{"formula": "ordered Hf0.25Ti0.75", "sg": "Imm2", "xc": "PBEsol", "density [g/cm³]": 7.457, "mean distance to the nearest neighbour [Å]": 2.882, "lattice constant a [Å]": 2.987, "lattice constant b [Å]": 9.377, "lattice constant c [Å]": 5.120, "mean distance from Hf to its 12 nearest neighbours [Å]": 2.944}
{"formula": "Cd3HgZnTe5", "sg": "P1", "xc": "PBEsol", "density [g/cm³]": 6.261, "mean distance to the nearest neighbour [Å]": 2.739, "lattice constant a [Å]": 7.848, "lattice constant b [Å]": 9.054, "lattice constant c [Å]": 10.15, "mean distance from Cd to its 4 nearest neighbours [Å]": 2.806}
{"formula": "Al6N4AsP", "sg": "Cm", "xc": "PBE", "density [g/cm³]": 3.303, "mean distance to the nearest neighbour [Å]": 1.994, "lattice constant a [Å]": 5.812, "lattice constant b [Å]": 10.22, "lattice constant c [Å]": 5.812, "β of the conventional cell [°]": 109.5}
{"formula": "Al5BO", "sg": "C2", "xc": "r2SCAN", "density [g/cm³]": 2.149, "mean distance to the nearest neighbour [Å]": 1.966, "lattice constant a [Å]": 11.78, "lattice constant b [Å]": 7.097, "lattice constant c [Å]": 7.320, "β of the conventional cell [°]": 125.2}
{"formula": "Ga5Sb2P2As", "sg": "P1", "xc": "PBE", "density [g/cm³]": 4.897, "mean distance to the nearest neighbour [Å]": 2.461, "lattice constant a [Å]": 5.832, "lattice constant b [Å]": 7.115, "lattice constant c [Å]": 7.151, "mean distance from P to its 4 nearest neighbours [Å]": 2.413}
{"formula": "Nb4NiSn", "sg": "P4/mcc", "xc": "PBEsol", "density [g/cm³]": 8.797, "mean distance to the nearest neighbour [Å]": 2.585, "lattice constant a [Å]": 6.280, "lattice constant c [Å]": 5.256, "mean distance from Sn to its 10 nearest neighbours [Å]": 2.825}
{"formula": "Ti2PdNiSi2", "sg": "Pmc21", "xc": "PBE", "density [g/cm³]": 6.230, "mean distance to the nearest neighbour [Å]": 2.436, "lattice constant a [Å]": 3.719, "lattice constant b [Å]": 7.247, "lattice constant c [Å]": 6.270, "mean distance from Pd to its 12 nearest neighbours [Å]": 2.716}
{"formula": "Li2N2S5O", "sg": "C2", "xc": "LDA", "density [g/cm³]": 2.481, "mean distance to the nearest neighbour [Å]": 1.643, "lattice constant a [Å]": 9.677, "lattice constant b [Å]": 5.454, "lattice constant c [Å]": 6.602, "β of the conventional cell [°]": 123.1}
{"formula": "Rb3Ge3BrCl2I6", "sg": "Cm", "xc": "PBEsol", "density [g/cm³]": 4.233, "mean distance to the nearest neighbour [Å]": 2.866, "lattice constant a [Å]": 13.39, "lattice constant b [Å]": 8.279, "lattice constant c [Å]": 9.842, "β of the conventional cell [°]": 94.26}
{"formula": "Nb3Zr2N5", "sg": "C2/m", "xc": "PBE", "density [g/cm³]": 7.796, "mean distance to the nearest neighbour [Å]": 2.209, "lattice constant a [Å]": 10.60, "lattice constant b [Å]": 3.158, "lattice constant c [Å]": 7.771, "β of the conventional cell [°]": 119.5}
{"formula": "Y4S5O", "sg": "P21212", "xc": "PBEsol", "density [g/cm³]": 4.079, "mean distance to the nearest neighbour [Å]": 2.477, "lattice constant a [Å]": 6.758, "lattice constant b [Å]": 9.910, "lattice constant c [Å]": 6.467, "mean distance from O to its 4 nearest neighbours [Å]": 2.326}
{"formula": "HfSc3N4", "sg": "Pm-3m", "xc": "PBEsol", "density [g/cm³]": 6.881, "mean distance to the nearest neighbour [Å]": 2.234, "lattice constant a [Å]": 4.467, "mean distance from Hf to its 6 nearest neighbours [Å]": 2.234, "mean distance from Sc to its 6 nearest neighbours [Å]": 2.234}
{"formula": "Ce3HfO8", "sg": "Pm-3m", "xc": "PBE", "density [g/cm³]": 7.806, "mean distance to the nearest neighbour [Å]": 2.274, "lattice constant a [Å]": 5.367, "mean distance from Ce to its 8 nearest neighbours [Å]": 2.350, "mean distance from Hf to its 8 nearest neighbours [Å]": 2.249}
{"formula": "MgGe3O4", "sg": "Amm2", "xc": "rVV10", "density [g/cm³]": 4.178, "mean distance to the nearest neighbour [Å]": 2.007, "lattice constant a [Å]": 4.052, "lattice constant b [Å]": 6.811, "lattice constant c [Å]": 8.820, "mean distance from Ge to its 4 nearest neighbours [Å]": 2.107}
{"formula": "ordered Sn0.25Si0.25Ge0.5", "sg": "Cm", "xc": "PBEsol", "density [g/cm³]": 4.946, "mean distance to the nearest neighbour [Å]": 2.453, "lattice constant a [Å]": 7.090, "lattice constant b [Å]": 12.29, "lattice constant c [Å]": 6.752, "β of the conventional cell [°]": 90.01}
{"formula": "TaWC2", "sg": "P4/mmm", "xc": "PBEsol", "density [g/cm³]": 15.26, "mean distance to the nearest neighbour [Å]": 2.195, "mean distance from Ta to its 6 nearest neighbours [Å]": 2.195, "mean distance from W to its 6 nearest neighbours [Å]": 2.195}
{"formula": "Al6AsP2Sb3", "sg": "Cm", "xc": "PBE", "density [g/cm³]": 3.573, "mean distance to the nearest neighbour [Å]": 2.483, "lattice constant a [Å]": 7.219, "lattice constant b [Å]": 12.51, "lattice constant c [Å]": 7.247, "β of the conventional cell [°]": 109.4}
{"formula": "Cd4S2TeSe", "sg": "I-42m", "xc": "PBEsol", "density [g/cm³]": 5.375, "mean distance to the nearest neighbour [Å]": 2.591, "lattice constant a [Å]": 6.065, "lattice constant c [Å]": 12.10, "mean distance from Se to its 4 nearest neighbours [Å]": 2.629, "mean distance from Te to its 4 nearest neighbours [Å]": 2.771}
{"formula": "Mn9InGa2", "sg": "P-62m", "xc": "PBEsol", "remark": "doubtful", "density [g/cm³]": 8.760, "mean distance to the nearest neighbour [Å]": 2.447, "lattice constant a [Å]": 4.503, "lattice constant c [Å]": 8.081, "mean distance from Ga to its 12 nearest neighbours [Å]": 2.614, "mean distance from In to its 12 nearest neighbours [Å]": 2.626}
{"formula": "Mg10ZnCdO12", "sg": "P-1", "xc": "PBE", "density [g/cm³]": 4.235, "mean distance to the nearest neighbour [Å]": 2.120, "lattice constant a [Å]": 6.092, "lattice constant b [Å]": 6.095, "lattice constant c [Å]": 8.066, "mean distance from Zn to its 6 nearest neighbours [Å]": 2.193}
{"formula": "AlIn5P3As3", "sg": "Cm", "xc": "PBE", "density [g/cm³]": 4.761, "mean distance to the nearest neighbour [Å]": 2.531, "lattice constant a [Å]": 7.326, "lattice constant b [Å]": 12.69, "lattice constant c [Å]": 7.309, "β of the conventional cell [°]": 109.4}
{"formula": "Ta3NbV2N6", "sg": "P321", "xc": "PBEsol", "density [g/cm³]": 10.78, "mean distance to the nearest neighbour [Å]": 2.047, "lattice constant a [Å]": 5.102, "lattice constant c [Å]": 5.614, "mean distance from Nb to its 3 nearest neighbours [Å]": 2.026, "mean distance from V to its 3 nearest neighbours [Å]": 2.096}
{"formula": "Cd5AgIn2", "sg": "I4/mmm", "xc": "r2SCAN", "density [g/cm³]": 8.527, "mean distance to the nearest neighbour [Å]": 3.140, "lattice constant a [Å]": 6.280, "lattice constant c [Å]": 8.885, "mean distance from Ag to its 12 nearest neighbours [Å]": 3.140, "mean distance from Cd to its 12 nearest neighbours [Å]": 3.140}
{"formula": "AlB5N6", "sg": "P31m", "xc": "PBEsol", "density [g/cm³]": 3.486, "mean distance to the nearest neighbour [Å]": 1.588, "lattice constant a [Å]": 4.592, "lattice constant c [Å]": 4.305, "mean distance from Al to its 4 nearest neighbours [Å]": 1.834, "mean distance from B to its 4 nearest neighbours [Å]": 1.585}
{"formula": "Al3AsP2O12", "sg": "C2", "xc": "PBEsol", "density [g/cm³]": 2.822, "mean distance to the nearest neighbour [Å]": 1.619, "lattice constant a [Å]": 8.729, "lattice constant b [Å]": 4.969, "lattice constant c [Å]": 11.12, "β of the conventional cell [°]": 90.14}
{"formula": "Ge2SnSi5", "sg": "R3m", "xc": "PBEsol", "density [g/cm³]": 3.768, "mean distance to the nearest neighbour [Å]": 2.404, "lattice constant a [Å]": 3.975, "lattice constant c [Å]": 39.09, "mean distance from Si to its 4 nearest neighbours [Å]": 2.429, "mean distance from Sn to its 4 nearest neighbours [Å]": 2.528}
{"formula": "SrCaSn2O6", "sg": "I-42m", "xc": "PBE", "density [g/cm³]": 5.723, "mean distance to the nearest neighbour [Å]": 2.170, "lattice constant a [Å]": 5.681, "lattice constant c [Å]": 8.291, "mean distance from Sn to its 6 nearest neighbours [Å]": 2.078}
{"formula": "Y3ScIn2N6", "sg": "Pmmm", "xc": "PBEsol", "density [g/cm³]": 6.503, "mean distance to the nearest neighbour [Å]": 2.346, "lattice constant a [Å]": 3.360, "lattice constant b [Å]": 4.727, "lattice constant c [Å]": 10.05, "mean distance from Sc to its 6 nearest neighbours [Å]": 2.315}
{"formula": "Sn2SiGeO8", "sg": "Immm", "xc": "PBEsol", "density [g/cm³]": 6.225, "mean distance to the nearest neighbour [Å]": 1.869, "lattice constant a [Å]": 6.010, "lattice constant b [Å]": 6.375, "lattice constant c [Å]": 6.491, "mean distance from Ge to its 6 nearest neighbours [Å]": 1.925}
{"formula": "KInSe2", "sg": "I-42d", "xc": "PBE", "density [g/cm³]": 3.757, "mean distance to the nearest neighbour [Å]": 2.792, "lattice constant a [Å]": 7.565, "lattice constant c [Å]": 9.636, "mean distance from K to its 4 nearest neighbours [Å]": 3.300}
{"formula": "LuNbO4", "sg": "P2/c", "xc": "r2SCAN", "density [g/cm³]": 7.766, "mean distance to the nearest neighbour [Å]": 1.961, "lattice constant a [Å]": 5.057, "lattice constant b [Å]": 5.362, "lattice constant c [Å]": 5.257, "β of the conventional cell [°]": 95.28}
{"formula": "HfSiN2O", "sg": "Cm", "xc": "PBE", "density [g/cm³]": 5.721, "mean distance to the nearest neighbour [Å]": 1.789, "lattice constant a [Å]": 5.535, "lattice constant b [Å]": 9.901, "lattice constant c [Å]": 5.385, "β of the conventional cell [°]": 99.65}